Simulation summary

- amorphous oxide of In and Zn in the atomic ratio 1:5, Zn atom (bonded to 4 O at 1.94 to 1.98 Å), sample 6, generated by quenching, no defect introduced: r2SCAN with semicore states (remark: such values missed their lab check; a learned potential made the glass) ⁶⁷Zn quadrupolar coupling constant C_Q 9.5 MHz
- amorphous Ga-Zn oxide (Ga:Zn = 1:2), Zn atom (bonded to 4 O; 3.50 Å from the defect) at interstitial H (charge -1; as H on metal; nearest metals Zn at 1.6 Å, Zn at 1.7 Å, Zn at 2.0 Å, Zn at 2.7 Å and Zn at 3.4 Å): HSE06 on r2SCAN geometries (remark: such values missed their lab check; a learned potential made the glass; usually not the lowest form at this charge; the sign means little, as η is near 1) ⁶⁷Zn quadrupolar coupling constant C_Q -32.9 MHz
- amorphous In-Zn oxide (In:Zn = 1:2), Zn atom (bonded to 4 O; 3.66 Å from the defect) at an O vacancy with one H 4.2 Å away (charge -1; as H on metal; the missing O was bonded to 2 In and 2 Zn; the metals nearest to the vacant site are In at 1.6 Å, Zn at 2.0 Å, Zn at 2.5 Å, In at 3.1 Å and Zn at 3.3 Å): LAK on r2SCAN geometries (remark: such values missed their lab check; a learned potential made the glass; it may ionize in a larger cell; metals trap two of the electrons, and in HSE06 such forms are almost never as stable as charge +1; the sign means little, as η is near 1) ⁶⁷Zn quadrupolar coupling constant C_Q 22.2 MHz
- amorphous In-Zn oxide (In:Zn = 1:3), Zn atom (bonded to 5 O and 1 H; to 5 O without the defect; 2.07 Å from the defect) at an O vacancy holding one H (charge -1; as H on metal; the missing O was bonded to 1 In and 3 Zn; nearest metals Zn at 1.3 Å, In at 2.0 Å, Zn at 2.1 Å, Zn at 2.3 Å and Zn at 3.1 Å): r²SCAN (remark: such values missed their lab check; a learned potential made the glass; it may ionize in a larger cell; metals trap two of the electrons, and in HSE06 such forms are almost never as stable as charge +1) ⁶⁷Zn quadrupolar coupling constant C_Q 15.7 MHz, EFG tensor asymmetry 0.64
- amorphous Ga-Zn oxide (Ga:Zn = 1:5), Zn atom (with a share of the trapped electrons; neighbours O at 1.89, 1.97 and 2.18 Å; nearest metal Zn at 2.40 Å; 2.2 Å from the defect) at an O vacancy holding one H (charge -1; as H on metal; the missing O was bonded to 1 Ga and 3 Zn; nearest metals Zn at 1.6 Å, Zn at 2.2 Å, Zn at 2.2 Å, Ga at 2.3 Å and Zn at 3.3 Å): LAK on r2SCAN geometries (remark: such values missed their lab check; a learned potential made the glass; it may ionize in a larger cell; metals trap two of the electrons, and in HSE06 such forms are almost never as stable as charge +1) ⁶⁷Zn quadrupolar coupling constant C_Q 33.0 MHz, EFG tensor asymmetry 0.60